DFT results

When Ca2RhIrGe2 (space group Ibam, orthorhombic) is calculated with r2SCAN meta-GGA, the avg. Bader charge (Ca) is 1.34 e, the avg. Bader charge (Rh) is -0.67 e, the avg. Bader charge (Ir) is -1.00 e and the avg. Bader charge (Ge) is -0.50 e. We ran r2SCAN meta-GGA on ScHfAu4 (space group P4/mmm, tetragonal) and found that its avg. Bader charge (Sc) is 1.71 e, its avg. Bader charge (Hf) is 1.90 e and its avg. Bader charge (Au) is -0.90 e. When Pd8GaTe2 (space group C2/m, monoclinic) is calculated with r2SCAN meta-GGA, the avg. Bader charge (Pd) is -0.17 e, the avg. Bader charge (Ga) is 0.69 e and the avg. Bader charge (Te) is 0.33 e. When o-MAX TiMo2AlC2 is calculated with r2SCAN meta-GGA, the avg. Bader charge (Ti) is 1.75 e, the avg. Bader charge (Mo) is 0.48 e, the avg. Bader charge (Al) is 0.50 e and the avg. Bader charge (C) is -1.60 e.